DFT results

Compound & Symmetry & Method & Electronic DOS at the Fermi energy [per eV per atom] \\
\hline
Gd2Ir3Al9 & Cmcm & r²SCAN & 0.31 \\
Sc8As3PSe3 & R-3m & r²SCAN & 0.48 \\
LaZn$_2$AlGe & P4/nmm, No. 129 & r²SCAN & 0.22 \\
Y3P2Se & Immm & r²SCAN & 0.25 \\